DFT results

formula  space group  system  theory  result
Ge$_2$P$_2$Te  -  freestanding sheet  PBE+D3  calculated band gap 0.00 eV
Ta$_2$TiWC$_2$N$_2$  P3m1  1/1 SL  PBE  D$_{calc}$ 12.34 g/cm³; average nearest-neighbor distance ⟨d$_{NN}$⟩ 2.205 Å; cell parameter a 2.983 Å; cell length c 11.28 Å; mean nearest-neighbour (NN) distance of titanium for a coordination number of 6 2.177 Å; mean nearest-neighbour (NN) distance of tungsten for a coordination number of 6 2.227 Å
Bi2Se2Te  -  sheet, two layers, turned 180°, Se over Bi  PBE+D3(BJ)  interlayer binding energy E$_b$ of the two sheets 0.382 J m-2
PbZrO3  P4mm  -  PBE  orientationally averaged effective hole mass (harmonic average) 0.546 m_e